tetragonal Zr3Te(110)/cubic Rb2Se(110)
functional: r2SCAN+rVV10
shortest distance across: 2.72 Å
interface dipole: 1.84 eV

antifluorite Ir2P(111)/cubic CaF2(111)
functional: r2SCAN+rVV10
shortest distance across: 2.53 Å
interface dipole: 1.11 eV

Cu3Au-type NbIr3(100)/cubic CuI(100)
functional: r2SCAN+rVV10
shortest distance across: 2.58 Å
interface dipole: -0.513 eV

wurtzite-stannite Cu2HgSiSe4(010)/cubic Si(111)
functional: r2SCAN+rVV10
shortest distance across: 2.26 Å

Fm-3m Al(111) on P3221 SiO2(01-11)
functional: r2SCAN+rVV10
shortest distance across: 1.74 Å
interface dipole: -1.12 eV

fcc Cu(111)/4H-CdBr2(0001) [4H polytype]
functional: r2SCAN+rVV10
shortest distance across: 2.87 Å
interface dipole: 0.567 eV

hexagonal Ru(10-11)/cubic CdF2(110)
functional: r2SCAN+rVV10
shortest distance across: 2.16 Å
interface dipole: 0.768 eV

α-Al(100)/cubic CaSe(100)
functional: r2SCAN+rVV10
shortest distance across: 2.76 Å
interface dipole: 1.03 eV

delafossite PtCoO2(01-12)/hexagonal GaN(0001)A
functional: r2SCAN+rVV10
shortest distance across: 1.76 Å
interface dipole: -0.933 eV

cubic FeRh(110)/cubic CuI(110)
functional: r2SCAN+rVV10
shortest distance across: 2.42 Å
interface dipole: 0.751 eV

cubic Ir(100)/zircon-type HfSiO4(101)
functional: r2SCAN+rVV10
shortest distance across: 2.17 Å
interface dipole: 1.75 eV

Fm-3m VN(100) on F-43m ZnSe(100)
functional: r2SCAN+rVV10
shortest distance across: 2.04 Å
interface dipole: -0.684 eV